First-principles data

DFT-PBEsol gives Cu-doped Σ5 (210)[001] symmetric tilt grain boundary in fcc Rh (solute coverage 1.24 atoms/nm²) (remark: the same calculation in r2SCAN missed its lab check) a segregation energy at the most stable site, relative to the most stable site in bulk Rh (negative = bound) of -0.27 eV.